Zn substituting for Al in Ti3Al (I4/mmm) (1 in 9) was studied in r2SCAN+SOC, where its density of states within about 0.4 eV of the Fermi level equals 0.992 states/eV per atom.